Calculated properties

Compound & Symmetry & Method & Photoluminescence (PL) emission energy of divalent manganese from r2SCAN with a Hubbard U correction [eV] \\
\hline
CaTeO$_{3}$ & P2$_{1}$ & r²SCAN+U, scaled to measurement & 1.72 \\
ZnBeSe$_{2}$ & I$\bar{4}$2d & r²SCAN+U, scaled to measurement & 2.11 \\
Mg(IO$_{3}$)$_{2}$ & P2$_{1}$ & r²SCAN+U, scaled to measurement & 1.85 \\
ordered Sr$_{0.8}$Ca$_{0.2}$O & R$\bar{3}$m & r²SCAN+U, scaled to measurement & 2.09 \\